First-principles data

Crystal & Space group & Theory & Result \\
\hline
Li2Zn3Ga & P63/mmc & r²SCAN, from the optical spectrum & plasma frequency ω$_{p}$ of the free electrons 5.48 eV \\
MgAuGa4 & I4/mcm & r²SCAN, for the best-conducting or the mean polarisation & energy of the first plasmon for the polarisation of highest conductivity or averaged over polarisations 13.92 eV \\